DFT results

bare W(110), MoOCl4 adsorbed on a full inhibitor layer of trimethoxy(propyl)silane (bound by Si(nPr)(OMe)3 → SiC5H13O2* + CH2O* + ½ H2; 2.0 per nm²), 1.48 nm² cell, gas at 10 Pa
functional: transition-state theory on rev-vdW-DF2//r2SCAN+rVV10
remark: not checked against measurements; each molecule is taken to wait as the bound ion; the adsorbed precursor is ionized, so this holds only at about one per cell; with estimated vibrations
log10 of the equilibrium fractional coverage by the intact molecule, ignoring reactions (400 °C): 0.0

amorphous SiO2 with 4.1 OH per nm², diethylzinc adsorbed on a full inhibitor layer of (dimethylamino)trimethylsilane (bound by SiMe3(NMe2) + H* → SiC3H9* + C2H7N; 2.8 per nm²), 1.45 nm² cell, gas at 10 Pa
functional: transition-state theory on optB88-vdW//r2SCAN+rVV10
remark: not checked against measurements; one patch of a glass that a learned potential made; the slab has a lower form; with estimated vibrations
log10 of the equilibrium fractional coverage by the intact molecule, ignoring reactions (250 °C): -7.0